Computed values

When the reaction in water with HF and Ti(OH)<sub>2</sub>(OOH)(NHTi(OH)<sub>3</sub>) as reactants and TiF(OH)<sub>2</sub>(OOH) and Ti(OH)<sub>3</sub>(NH<sub>2</sub>) as products (non-ionized species at 1 mol·L⁻¹ in pure water, solvent not modeled explicitly) is calculated with r2SCAN-D4/SMD//B3LYP-D4 (remark: checked against only a few measurements; the continuum hydrates HF too weakly), the reaction Gibbs energy Δ<sub>r</sub>G at 25 °C is -92.2 kJ/mol.
When charge-compensated Al-doped tetragonal HfO<sub>2</sub> (P42/nmc) with Al on 6.25% of cation sites and vacancies on 1.56% of O sites (+3% biaxial strain relative to the polar phase's (111) plane, lowest-energy orientation for this phase, one Hf<sub>30</sub>Al<sub>2</sub>O<sub>63</sub> SQS cell) is calculated with r2SCAN+rVV10 (remark: the tetragonal cell is distorted, and is tetragonal only on average), the CN_eff(Al) is 4.6, the average length of bonds to Al is 1.858 angstrom, the CN_eff(Hf) is 6.3, the average length of bonds to Hf is 2.121 angstrom, the CN_eff(O) is 3.1 and the average length of bonds to O is 2.101 angstrom.
We ran r2SCAN+rVV10//rev-vdW-DF2 on N<sub>2</sub>O* → NO* + N* on Ir(111) (remark: not checked against measurements) and found that its ΔE<sub>rxn</sub> (species adsorbed separately) is -1.42 eV.
When an O atom (bonded to 2 Ga and 1 Zn; 3.15 Å from the defect) at an O vacancy holding one H (charge +1; as H on metal; the missing O was bonded to 1 In, 1 Ga and 1 Zn; nearest metals Zn at 1.8 Å, In at 2.2 Å, Ga at 2.7 Å, Zn at 3.3 Å and Zn at 3.7 Å) in a-In–Ga–Zn–O with cation ratio In:Ga:Zn = 1:3:2 is calculated with r2SCAN (remark: not checked against measurements; a learned potential made the glass; without the cell's charged background, about 0.2 eV higher per unit of positive charge; with the core hole its sign may differ), the initial-state ΔBE(O 1s) vs. the O mean in the defect-free film is 0.30 eV and the initial-state chemical shift of the O 1s XPS binding energy from the same atom's defect-free value is 0.06 eV.
We ran r2SCAN on a Ga atom (bonded to 5 O; 3.99 Å from the defect) at an O vacancy holding one H (charge -1; as H on metal; the missing O was bonded to 3 In and 1 Zn; nearest metals Zn at 1.7 Å, In at 2.0 Å, In at 2.3 Å, In at 2.3 Å and Zn at 3.0 Å) in amorphous InGaZnO4 (remark: such values missed their lab check; a learned potential made the glass; it may ionize in a larger cell; metals trap two of the electrons, and in HSE06 such forms are almost never as stable as charge +1) and found that its C_Q(⁷¹Ga) is 11.3 MHz and its quadrupolar asymmetry parameter η<sub>Q</sub> is 0.82.
We ran r2SCAN molecular dynamics on the recoil ejection of NH from the surface of β-Si3N4(0001) with 6.0 F and 6.0 NH per nm² (1.50 nm² cell, 0 K, one simulation of a 12.06 eV kick along the outward normal to the whole NH unit, which is anchored by 2 N-Si bonds and whose N sits 1.32 Å below the top atom) and found that its change in potential energy ΔU at t = 4.46 fs is 2.22 eV, its change in potential energy ΔU at t = 9.73 fs is 5.75 eV, its change in potential energy ΔU at t = 16.45 fs is 7.02 eV, its change in potential energy ΔU at t = 24.87 fs is 7.53 eV, its change in potential energy ΔU at t = 35.13 fs is 8.96 eV and its change in potential energy ΔU at t = 47.59 fs is 9.63 eV.
When the reaction Ge2H6(g) + Cl* → GeH3* + GeH3Cl(g) (exchange with a surface group; the two bonds swap partners) at a surface Si atom on Cl-covered Si(001)-2×1 (2.36 nm² simulation cell) is calculated with HSE06-D3(BJ)//r2SCAN+rVV10 (remark: not checked against measurements; includes a rearrangement after desorption; other bonds change too; the product isn't quite the equation's), the desorption energy of the gaseous product is -0.09 eV.
When the reaction BuSH → SBu* + H* (by S-H scission; BuSH = butanethiol) on aminated monoclinic HfO2(001), with 3.8 bridging NH2 and 3.8 bridging OH per nm² (1.06 nm² cell, gas at 10 Pa) is calculated with transition-state theory on r2SCAN+rVV10 (remark: this method missed its lab check on sticking probabilities; the product can fall back, so it assumes a further step that takes 1 s; the slab has a lower form; with estimated vibrations), the log10 of the site-normalized net reaction rate in s⁻¹ at 150 °C, with competing channels neglected is -5.1, the log10 of the site-normalized net reaction rate in s⁻¹ at 250 °C, with competing channels neglected is -6.8, the log10 of the site-normalized net reaction rate in s⁻¹ at 350 °C, with competing channels neglected is -8.0 and the log10 of the site-normalized net reaction rate in s⁻¹ at 450 °C, with competing channels neglected is -8.8.
We ran RPBE on r2SCAN+rVV10 geometries on the Pt(111)/w-Al<sub>0.67</sub>Sc<sub>0.33</sub>N(0001)/Pt(111) capacitor in short circuit (8 cation planes thick, ordered alloy with zigzag chains of the rarer cation, fcc Pt strained to fit the film, abrupt single-domain model, with Si in place of all the outermost cations at its top interface) (remark: not checked against measurements; an electrode reconstructed; such voltages were far off in lab checks, mostly with the wrong sign) and found that its top-minus-bottom electron barrier asymmetry at D = 0, expressed as a voltage is 0.17 V.
When an interstitial Cu atom in c-boron nitride is calculated with G0W0@r2SCAN + r2SCAN relaxation energies (remark: a lower state may be missing; less sure for a partly filled d or f shell; the host's gap may be too narrow; not converged with the cell's size; not checked against measurements), the trap level E<sub>t</sub> − E<sub>v</sub> (+2/+1) is 0.16 eV.
We ran r2SCAN with a full core hole on an O atom (of a hydroxyl; neighbours Zn at 2.05 Å (which has 4 O), In at 2.10 Å (6 O), In at 2.54 Å (6 O); H at 0.971 Å; 0.97 Å from the defect) at interstitial H (charge +1; as a hydroxyl; nearest metals Zn at 2.2 Å, Zn at 2.5 Å, In at 2.6 Å, In at 2.7 Å and Ga at 2.9 Å) in a-In–Ga–Zn–O with cation ratio In:Ga:Zn = 5:1:6 (broadening = 1 eV, energy calibrated to expt. ZnO peak) (remark: such values missed their lab check; a learned potential made the glass) and found that its onset energy of the oxygen K-edge NEXAFS spectrum at the 0.25 Mb level is 533.37 eV, its O K-edge XAS centroid (528–548 eV) is 539.01 eV, its 1st peak energy in O K-XANES (of 2 peaks) is 535.3 eV and its absorption peak position E<sub>peak</sub> at the O K edge (peak 2 of 2) is 540.2 eV.
When substitutional In at a lattice site 4.0 Å below the stepped Mo(321) surface is calculated with BEEF-vdW on rescaled rev-vdW-DF2 geometries (remark: the same calculation in rev-vdW-DF2 missed its lab check on pure metals), the formation energy of substitutional In at the Mo site relative to InH<sub>3</sub>(g) − 3/2 H<sub>2</sub>(g) and Mo(s) is -0.92 eV.
We ran PBEsol ΔSCF on r2SCAN+rVV10 geometries on a C atom (bonded to 3 H and C; C-C 1.49 Å) of intact adsorbed acetone on pristine α-Al<sub>2</sub>O<sub>3</sub>(0001) (coverage = 0.73/nm2) (remark: less sure, as electrons probably drifted into a level that the hole pulls down) and found that its C 1s BE (vs. E<sub>vac</sub> of the adsorbate-free surface, one-point calibration to experiment) is 291.66 eV.
When wurtzite-type ZnO with magnesium substituted on 66.7% of the cation sites (fully relaxed, single Mg<sub>32</sub>Zn<sub>16</sub>O<sub>48</sub> SQS) is calculated with PBEsol (remark: not checked against measurements), the lattice parameter a is 3.267 angstrom and the unit-cell parameter c is 5.124 angstrom.
When As at a substitutional site paired with Mg at a substitutional site in cubic carbon (C) (space group Fd-3m, no. 227) (lowest formation energy configuration for each q) is calculated with r2SCAN, the Ω<sub>rel</sub> for q = +1 with E<sub>F</sub> at the valence-band maximum is 17.7 Å3, the V<sub>rel</sub> (q = +1, E<sub>F</sub> = CBM) is 18.5 Å3, the rate of change of the formation energy with equibiaxial tensile strain in (001), charge +1, Fermi level at the top of the valence band is -887 meV/%, the dE_f/dε for uniaxial stress ∥ [110] (ε > 0 in tension, q = +1, E<sub>F</sub> = E<sub>VBM</sub>, min. over orientations) is -605 meV/% and the max. dE_f/dε over orientations (uniaxial stress ∥ [110], tensile ε > 0, q = +1, E<sub>F</sub> = E<sub>VBM</sub>) is -271 meV/%.
We ran r2SCAN with HSE06 band edges on Y-site Ru in cubic yttrium oxide (at the 8a Wyckoff position with 6 O nearest neighbours, average distance 2.28 Å) (remark: not converged with the cell's size; less sure for a partly filled d or f shell; a charge may not be stable; an unsure finite-size correction; the carriers may be the host's own; the host's gap may be too narrow) and found that its trap level E<sub>t</sub> − E<sub>v</sub> (+4/+3) is 0.00 eV and its trap depth E<sub>c</sub> − E<sub>t</sub> (+4/+3) is 5.65 eV.